Relaxed structures from a DFT study of the reaction Si2H6(g) → SiH3* + SiH3* (dissociative adsorption; SiH3 goes to the In adatom and SiH3 to the In rest atom) at an adatom and the nearest rest atom (bare In and bare In) on clean InN(0001)-2×2 with In adatoms

They can include metastable forms and reference structures, such as a clean host or a free molecule. Learned potentials proposed many of the starting structures, and made any amorphous part.

A slab (B3F9H15In51N48Si2), relaxed in r2SCAN+rVV10 with the first 45 atoms held:
128
Lattice="12.2549 0 0 -6.1275 10.6131 0 0 0 30" pbc="T T F"
F 3.507 1.156 6
F 9.5 2.459 6
F -0.753 3.46 6
F -2.62 4.693 6
F 3.373 5.997 6
F 5.375 6.998 6
F 3.507 8.231 6
F -2.754 9.535 6
F -0.753 10.536 6
B 4.085 0 6.457
B -2.042 3.538 6.457
B 4.085 7.075 6.457
H 10.213 0 6.987
H 1.021 1.769 6.987
H 7.149 1.769 6.987
H 4.085 3.538 6.987
H 1.021 5.307 6.987
H 7.149 5.307 6.987
H -2.043 7.075 6.987
H -5.106 8.844 6.987
H 1.021 8.844 6.987
N 4.085 0 7.997
N 10.213 0 7.997
N 1.021 1.769 7.997
N 7.149 1.769 7.997
N -2.042 3.538 7.997
N 4.085 3.538 7.997
N 1.021 5.307 7.997
N 7.149 5.307 7.997
N -2.043 7.075 7.997
N 4.085 7.075 7.997
N -5.106 8.844 7.997
N 1.021 8.844 7.997
In 2.042 0 8.685
In 8.17 0 8.685
In -1.021 1.769 8.685
In 5.106 1.769 8.685
In 2.042 3.538 8.685
In 8.17 3.538 8.685
In -1.021 5.307 8.685
In 5.106 5.307 8.685
In -4.085 7.075 8.685
In 2.042 7.075 8.685
In -1.021 8.844 8.685
In 5.106 8.844 8.685
N 2.03 0.006 10.845
N -1.01 1.762 10.845
N 5.111 1.779 10.84
N 2.039 3.533 10.834
N 8.158 3.545 10.846
N -1.017 5.315 10.84
N 5.119 5.299 10.846
N 2.03 7.082 10.847
N 8.166 7.069 10.836
N -1.009 8.837 10.846
N 5.111 8.853 10.84
N 2.04 10.607 10.835
In 4.085 0.001 11.517
In 10.214 0.001 11.546
In 7.149 1.77 11.544
In -2.042 3.538 11.521
In 4.084 3.539 11.545
In 1.021 5.307 11.547
In -2.042 7.076 11.546
In 4.085 7.076 11.519
In -5.106 8.846 11.546
In 1.021 1.769 11.581
In 7.148 5.306 11.586
In 1.021 8.844 11.584
N 4.085 0.004 13.673
N 10.213 0 13.695
N 7.152 1.767 13.692
N -2.04 3.537 13.679
N 4.079 3.538 13.693
N 1.02 5.303 13.696
N -2.044 7.076 13.695
N 4.086 7.075 13.677
N -5.105 8.845 13.696
N 1.022 1.772 13.754
N 7.148 5.307 13.766
N 1.022 8.847 13.763
In 8.189 0.029 14.414
In 5.106 1.769 14.402
In 11.206 1.771 14.41
In 8.192 3.508 14.405
In 2.055 3.562 14.421
In -1.024 5.304 14.407
In 5.069 5.307 14.406
In 2.061 7.046 14.403
In -4.069 7.104 14.413
In 5.105 8.84 14.404
In -1.057 8.852 14.404
In -4.065 10.592 14.405
N 5.108 1.774 16.499
N -1.026 5.309 16.509
N 5.105 8.841 16.507
N 8.193 0.03 16.597
N 11.198 1.769 16.587
N 8.192 3.504 16.589
N 2.054 3.57 16.599
N 5.064 5.303 16.59
N 2.061 7.044 16.584
N -4.07 7.105 16.598
N -1.062 8.855 16.586
N -4.061 10.588 16.578
In 1.019 1.769 17.009
In 7.144 5.302 16.969
In 1.018 8.844 16.968
In 4.084 0.012 17.446
In 10.222 -0.001 17.419
In 7.142 1.767 17.407
In -2.04 3.535 17.43
In 4.081 3.528 17.414
In 1.014 5.314 17.418
In -2.037 7.082 17.406
In 4.081 7.071 17.428
In -5.107 8.858 17.394
H 1.198 1.552 19.144
In 5.129 1.779 19.382
In -1.037 5.309 19.382
In 5.11 8.816 19.376
Si 1.211 1.754 20.637
H 1.664 3.146 20.871
H -3.403 9.532 20.899
H -0.2 1.601 21.072
Si 2.628 0.188 21.656
H 3.987 0.78 21.826
H -4.04 10.53 23.018

A slab (B3F9H15In51N48Si2), relaxed in r2SCAN+rVV10 with the first 45 atoms held:
128
Lattice="12.2549 0 0 -6.1275 10.6131 0 0 0 30" pbc="T T F"
F 3.507 1.156 6
F 9.5 2.459 6
F -0.753 3.46 6
F -2.62 4.693 6
F 3.373 5.997 6
F 5.375 6.998 6
F 3.507 8.231 6
F -2.754 9.535 6
F -0.753 10.536 6
B 4.085 0 6.457
B -2.042 3.538 6.457
B 4.085 7.075 6.457
H 10.213 0 6.987
H 1.021 1.769 6.987
H 7.149 1.769 6.987
H 4.085 3.538 6.987
H 1.021 5.307 6.987
H 7.149 5.307 6.987
H -2.043 7.075 6.987
H -5.106 8.844 6.987
H 1.021 8.844 6.987
N 4.085 0 7.997
N 10.213 0 7.997
N 1.021 1.769 7.997
N 7.149 1.769 7.997
N -2.042 3.538 7.997
N 4.085 3.538 7.997
N 1.021 5.307 7.997
N 7.149 5.307 7.997
N -2.043 7.075 7.997
N 4.085 7.075 7.997
N -5.106 8.844 7.997
N 1.021 8.844 7.997
In 2.042 0 8.685
In 8.17 0 8.685
In -1.021 1.769 8.685
In 5.106 1.769 8.685
In 2.042 3.538 8.685
In 8.17 3.538 8.685
In -1.021 5.307 8.685
In 5.106 5.307 8.685
In -4.085 7.075 8.685
In 2.042 7.075 8.685
In -1.021 8.844 8.685
In 5.106 8.844 8.685
N 2.03 0.006 10.845
N -1.01 1.762 10.845
N 5.112 1.778 10.84
N 2.038 3.533 10.834
N 8.158 3.545 10.846
N -1.017 5.315 10.841
N 5.119 5.3 10.846
N 2.03 7.082 10.847
N 8.166 7.069 10.836
N -1.009 8.837 10.846
N 5.111 8.853 10.84
N 2.04 10.607 10.835
In 4.085 0.002 11.518
In 10.214 0.001 11.547
In 7.15 1.77 11.544
In -2.042 3.538 11.521
In 4.084 3.539 11.545
In 1.021 5.307 11.546
In -2.042 7.077 11.545
In 4.086 7.076 11.519
In -5.106 8.846 11.547
In 1.021 1.769 11.581
In 7.148 5.306 11.586
In 1.021 8.845 11.584
N 4.085 0.004 13.674
N 10.214 0 13.696
N 7.153 1.767 13.692
N -2.04 3.537 13.679
N 4.079 3.538 13.692
N 1.02 5.304 13.695
N -2.044 7.077 13.695
N 4.086 7.076 13.677
N -5.105 8.845 13.696
N 1.022 1.771 13.754
N 7.149 5.307 13.766
N 1.022 8.847 13.763
In 8.189 0.029 14.415
In 5.107 1.769 14.401
In 11.206 1.771 14.41
In 8.192 3.508 14.406
In 2.055 3.562 14.419
In -1.025 5.304 14.405
In 5.069 5.307 14.405
In 2.061 7.047 14.403
In -4.069 7.105 14.413
In 5.105 8.84 14.406
In -1.057 8.853 14.405
In -4.065 10.592 14.407
N 5.11 1.774 16.498
N -1.027 5.309 16.509
N 5.106 8.841 16.51
N 8.193 0.031 16.599
N 11.199 1.77 16.587
N 8.19 3.503 16.59
N 2.053 3.571 16.596
N 5.063 5.305 16.588
N 2.061 7.046 16.584
N -4.07 7.106 16.597
N -1.062 8.857 16.586
N -4.06 10.589 16.58
In 1.019 1.769 17.01
In 7.143 5.303 16.967
In 1.017 8.845 16.969
In 4.084 0.014 17.45
In 10.223 -0.001 17.422
In 7.141 1.766 17.409
In -2.041 3.533 17.429
In 4.081 3.528 17.41
In 1.015 5.314 17.414
In -2.037 7.083 17.402
In 4.08 7.072 17.43
In -5.106 8.859 17.399
H 1.224 1.601 19.152
In 5.129 1.786 19.385
In -1.04 5.31 19.377
In 5.109 8.815 19.378
Si 1.24 1.825 20.642
H 1.699 3.218 20.857
H -3.385 9.604 20.934
H -0.172 1.685 21.077
Si 2.645 0.263 21.684
H 4.003 0.851 21.867
H 2.089 0.001 23.041

A slab (B3F9H15In51N48Si2), relaxed in r2SCAN+rVV10 with the first 45 atoms held:
128
Lattice="12.2549 0 0 -6.1275 10.6131 0 0 0 30" pbc="T T F"
F 3.507 1.156 6
F 9.5 2.459 6
F -0.753 3.46 6
F -2.62 4.693 6
F 3.373 5.997 6
F 5.375 6.998 6
F 3.507 8.231 6
F -2.754 9.535 6
F -0.753 10.536 6
B 4.085 0 6.457
B -2.042 3.538 6.457
B 4.085 7.075 6.457
H 10.213 0 6.987
H 1.021 1.769 6.987
H 7.149 1.769 6.987
H 4.085 3.538 6.987
H 1.021 5.307 6.987
H 7.149 5.307 6.987
H -2.043 7.075 6.987
H -5.106 8.844 6.987
H 1.021 8.844 6.987
N 4.085 0 7.997
N 10.213 0 7.997
N 1.021 1.769 7.997
N 7.149 1.769 7.997
N -2.042 3.538 7.997
N 4.085 3.538 7.997
N 1.021 5.307 7.997
N 7.149 5.307 7.997
N -2.043 7.075 7.997
N 4.085 7.075 7.997
N -5.106 8.844 7.997
N 1.021 8.844 7.997
In 2.042 0 8.685
In 8.17 0 8.685
In -1.021 1.769 8.685
In 5.106 1.769 8.685
In 2.042 3.538 8.685
In 8.17 3.538 8.685
In -1.021 5.307 8.685
In 5.106 5.307 8.685
In -4.085 7.075 8.685
In 2.042 7.075 8.685
In -1.021 8.844 8.685
In 5.106 8.844 8.685
N 2.029 0.006 10.845
N -1.01 1.762 10.845
N 5.111 1.777 10.84
N 2.039 3.533 10.834
N 8.158 3.545 10.846
N -1.017 5.316 10.84
N 5.118 5.299 10.846
N 2.029 7.083 10.847
N 8.166 7.07 10.836
N -1.009 8.837 10.846
N 5.11 8.853 10.841
N 2.039 10.606 10.836
In 4.084 0 11.518
In 10.214 0.002 11.547
In 7.149 1.77 11.544
In -2.042 3.539 11.519
In 4.085 3.538 11.545
In 1.021 5.307 11.546
In -2.042 7.076 11.546
In 4.084 7.075 11.518
In -5.107 8.846 11.547
In 1.021 1.77 11.581
In 7.148 5.307 11.584
In 1.021 8.845 11.586
N 4.081 0.001 13.675
N 10.213 0.001 13.697
N 7.152 1.768 13.693
N -2.039 3.54 13.676
N 4.082 3.535 13.692
N 1.022 5.303 13.695
N -2.045 7.076 13.696
N 4.084 7.074 13.676
N 7.147 8.845 13.697
N 1.022 1.774 13.754
N 7.149 5.309 13.763
N 1.02 8.848 13.767
In 8.188 0.03 14.415
In 5.105 1.764 14.402
In 11.205 1.775 14.408
In 8.193 3.512 14.4
In 2.059 3.563 14.422
In -1.022 5.305 14.408
In 5.069 5.305 14.405
In 2.06 7.046 14.403
In -4.07 7.106 14.415
In 5.101 8.839 14.404
In -1.059 8.85 14.406
In -4.07 10.593 14.405
N 5.108 1.763 16.5
N -1.022 5.309 16.509
N 5.097 8.839 16.508
N 8.19 0.035 16.602
N 11.198 1.776 16.586
N 8.195 3.511 16.583
N 2.065 3.571 16.596
N 5.064 5.3 16.586
N 2.059 7.047 16.585
N -4.071 7.109 16.599
N -1.065 8.853 16.59
N -4.073 10.589 16.582
In 1.019 1.776 17.008
In 7.143 5.305 16.967
In 1.016 8.846 16.967
In 4.074 0.012 17.42
In 10.224 0.006 17.412
In 7.143 1.784 17.396
In -2.039 3.54 17.438
In 4.088 3.527 17.445
In 1.018 5.308 17.416
In -2.041 7.077 17.417
In 4.081 7.064 17.42
In 7.139 8.855 17.403
H 1.206 1.917 19.148
In 5.137 1.739 19.383
In -1.028 5.32 19.382
In 5.087 8.822 19.377
Si 1.227 1.743 20.644
H 1.684 0.357 20.901
H 2.744 4.583 20.86
H -0.184 1.9 21.077
Si 2.648 3.325 21.632
H 4.008 2.737 21.811
H 2.111 3.61 22.993
